With harmonic transition-state theory on optB88-vdW//rev-vdW-DF2, we obtain for the loss of one O atom from adsorbed O3 to the Rh(211) surface, leaving O2* and O* (remark: the same calculation in rev-vdW-DF2 missed its lab check on barriers; it probably has a faster way to split; no saddle, as the path falls straight to the products) a log10 k_fwd (s⁻¹) at 200 °C of 11.2, a log10 k_fwd (s⁻¹) at 300 °C of 11.3, a log10 k_fwd (s⁻¹) at 400 °C of 11.3, a log10 of the reverse rate coefficient in s⁻¹ per surface site at 300 °C, for unit coverages of the reacting species of -12.3 and a log10 of the fraction of gas-phase collisions with the surface that lead to reaction at 300 °C of 0.0.
Calculations on Sn on Al's site in wurtzite AlN [P63mc] (charge -1, no free-carrier scattering, 1e20 defects/cm³, averaged over directions) with r²SCAN + T-matrix and Boltzmann transport (remark: this method missed its lab check on dopants that give free carriers) yield a lattice thermal conductivity κ_L at 300 K in the mass-only approximation for defect scattering of 142 W/mK.
Calculations on the reaction SiCl4(g) + H* → SiCl3* + HCl(g) (exchange with a surface group; the two bonds swap partners) at a surface Si atom on H-covered Si(111) (1.15 nm² cell) with HSE06-D3(BJ)//r²SCAN+rVV10 (remark: its k-points omit Γ, so the gap may be too wide) yield a lowest unoccupied eigenvalue of the final-state slab (E_vac = 0, any gas-phase product removed) of -3.90 eV.
Calculations on the vapor-phase elimination of atomic F from VF4 to give VF3 with CCSD(T)//ωB97X-D3(BJ) (remark: not checked against measurements; some of this molecule's thresholds have a large triples correction; a structure keeps a stray imaginary mode) yield a 0 K bond dissociation energy of 4.68 eV.
Calculations on the N_O defect in amorphous InGaZnO4 with a low mass density of 4.75 g cm⁻³ (nearest neighbors of the original O atom: Ga (1.88 Å), Zn (2.01 Å), In (2.26 Å), In (2.45 Å)) with r²SCAN (remark: a learned potential made the glass; not checked against measurements, and a related check on crystals missed; a single hole may be bound too weakly; one site in one model) yield a defect correlation energy U_eff of -0.42 eV.
With optB88-vdW//r²SCAN+rVV10, we obtain for the reaction SiH(NMe2)3 → Si(NMe2)3* + H* (SiH(NMe2)3 = tris(dimethylamino)silane) at a full inhibitor layer of butanethiol (bound by BuSH → C4H9* + S* + ½ H2; 2.7 per nm²) on clean W(110) surface (A = 1.48 nm² per cell) (remark: not checked against measurements) an energy of the transition state with respect to the separated reactants of 0.64 eV, an E_a from the adsorbed state of 1.73 eV and a reaction energy with the products still adsorbed, referenced to the separated reactants of -0.87 eV.
With GGA-PBEsol, we obtain for KNbO3 perovskite ((001) film, 0% epitaxial strain, R3m structure, pseudocubic cell with a ≤ b) (remark: the same calculation in PBEsol on the r2SCAN+rVV10 structure missed its lab check) an ε_∞,aa of 5.57, a b-axis optical permittivity of 5.57 and a cc component of the high-frequency dielectric tensor ε_∞ of 5.55.
Calculations on a free-standing 1.04 nm thick (100) film of RuAl [Pm-3m] (7 atomic layers, both faces Al-terminated, with 5.6 F atoms/nm² adsorbed in an ordered layer on the top face) with RPBE on rescaled r²SCAN geometries yield a density of states at the Fermi energy per conductor atom of 0.692 states/(eV atom).
With LC-ωPBE-D3(BJ)/SMD//B3LYP-D4, we obtain for the aqueous cleavage of the Ga-O bond of Ga(OH)2(H2O)-OGa(OH)2(H2O) (a cluster model of Ga2O3) by two HF (3 further explicit waters, etchant at 1 mol/L, its parts already together, a path on which the metal first binds the new group) (remark: this method missed its lab check; the metal has fewer neighbors than in many solids, so may react far more easily than its film; the metal may hold too few waters; ωB97M-V's barriers on metals are below measured ones; forms with a further bridge, which can be much lower, were left out) a Gibbs free energy barrier at 25 °C (largest rise from the reactants or any preceding minimum) of 47.8 kJ mol⁻¹ and a log10 of the Eyring rate constant per bond (s⁻¹) at 25 °C and 1 M preassociated etchant of 4.4.
Calculations on aqueous-phase ligand substitution ([Sb(OH)6]⁻ + Cl⁻ + H⁺ ⇄ [SbCl(OH)5]⁻ + H2O) with ωB97M-V/SMD//B3LYP-D4 with 12 explicit outer waters (remark: not checked against measurements, and ωB97M-V/SMD's mean absolute error on binding constants is 1.8 log units) yield a log10 equilibrium constant (25 °C) of -0.1 and a standard reaction free energy ΔG° at 25 °C of 0.8 kJ mol⁻¹.
With r²SCAN-D4//ωB97X-D3(BJ), we obtain for gaseous AlF3 (name: aluminium trifluoride) (remark: not checked against measurements) an electron affinity at the fixed neutral geometry of 0.29 eV, an adiabatic electron affinity EA_ad of 1.07 eV and an anion vertical electron detachment energy (VEDE) of 2.21 eV.
With transition-state theory on r²SCAN+rVV10, we obtain for the reaction Hf-O + H2O → Hf-OH + H-O of one molecule with one Hf-O bond in amorphous phase of HfSiO4 (at a representative 1.98 Å Hf–O bond, with the attacked Hf coordinated by 6 O, and the leaving O by 1 Si and 1 Hf at 134° to that bond) (remark: not checked against measurements; a learned potential made the glass; other bonds change too; may be several orders of magnitude too high; the search is unsure in glasses with a metal; includes the molecule's move from another atom, where it may react more easily; the attacked bond doesn't fully break; no tunnelling or back reaction) a common logarithm of the rate constant in s⁻¹ at T = 25 °C, given a molecule neighboring the bond of -15.4.